{"formula": "Ti2Ta4Nb", "sg": "P-1", "xc": "DFT-r2SCAN", "calculated energy gap [eV]": 0.00}